Compound, Symmetry, Case, Method, Remark, Result
NbWS₃Te, "P3m1, #156", "-3% biaxial strain in (0001), no Poisson relaxation", DFT (LDA), -, DOS within ~0.2 eV of E_F 0.363 states/eV per atom
Ta2WMo2, C2/m, -, DFT (LDA), -, DOS within ~0.2 eV of E_F 0.493 states/eV per atom
MoCo₂, "Fd3̄m, #227", -, DFT-PBE, -, DOS within ~0.2 eV of E_F 1.528 states/eV per atom; spin polarisation of the electronic states near the Fermi level -36.77 %; max. atomic spin moment m_s 0.937 Bohr magnetons
hexagonal VSi₂, -, -, optB86b-vdW, -, DOS within ~0.2 eV of E_F 0.579 states/eV per atom
La₂RuAlO₆, "P4/mmm, #123", at p = 1.5 GPa, DFT-PBEsol, -, DOS within ~0.2 eV of E_F 0.348 states/eV per atom; spin polarisation of the electronic states near the Fermi level -5.56 %
HfTi2N3, I4/mmm, -, DFT-PBEsol, -, DOS within ~0.2 eV of E_F 0.360 states/eV per atom
Ba2SbI, P4/mmm, -, DFT-PBE, -, DOS within ~0.2 eV of E_F 0.168 states/eV per atom; mean Fermi speed 3.066 10⁵ m/s
V2O5, I4/mmm, on the lattice of Ta2O5, DFT-PBE, -, DOS within ~0.2 eV of E_F 0.405 states/eV per atom
MgZn₂, "C2/c, #15", -, DFT-PBE, -, DOS within ~0.2 eV of E_F 0.253 states/eV per atom
RuCoAl₂, "Fm3̄m, #225", -, DFT (LDA), doubtful, DOS within ~0.2 eV of E_F 0.538 states/eV per atom
Ta₄CrC₅, "R3̄m, #166", -, WC, -, DOS within ~0.2 eV of E_F 0.325 states/eV per atom; spin polarisation of the electronic states near the Fermi level 10.36 %; max. atomic spin moment m_s 1.880 Bohr magnetons
NbWO4, I-4m2, +0.8% biaxial strain in the (001) plane, MS2, -, DOS within ~0.2 eV of E_F 0.245 states/eV per atom
SbNbCSn, "P3m1, #156", at p = 0.5 GPa, DFT-PBE, doubtful, DOS within ~0.2 eV of E_F 0.714 states/eV per atom
SnReS₄, "P6̄m2, #187", -, DFT-r2SCAN, -, DOS within ~0.2 eV of E_F 0.345 states/eV per atom
PbCdS₂, "P4/mmm, #123", -, DFT-PBEsol, -, DOS within ~0.2 eV of E_F 0.142 states/eV per atom
PdPtTe₂, "P3̄m1, #164", -, DFT-PBE, -, DOS within ~0.2 eV of E_F 0.522 states/eV per atom